First-principles data

## half-Heusler TiPtGe [F-43m], +0.8% biaxial strain in the (001) plane
PBEsol results
hole mass (harmonic mean over directions): 0.648 m_e
energy relative to the unstrained cell: 1.216 meV/atom
mean in-plane stress, positive in tension: 1.506 GPa

## HfSn3Se8 [P-3m1]
PBE+D3(BJ) results
volume: 25.3 Å³ per atom

## K4NaMnO4 [Pmmn]
r²SCAN results
net magnetic moment: 0.40 μB per atom

## ordered InSe0.5S0.5 [No. 160], uniaxial strain ∥ [0001]: -1.5%
LDA results
computed smallest direct gap: 0.274 eV